1. trigonal GaAlAsSb (space group #156), -0.8% uniaxial strain along [0001]: HSE06@PBE calculated smallest direct gap 0.744 eV
2. FeSi-type osmium monosilicide: HSE06@PBE calculated smallest direct gap 0.996 eV; vs experimental value: band gap = 0.34 eV (cubic)